Calculated properties

crystal & space group & functional & calculated bandgap energy [eV] \\
\hline
LaMn$_{3}$AlN$_{4}$ & P4$_{2}$/m, #84 & r²SCAN & 0.00 \\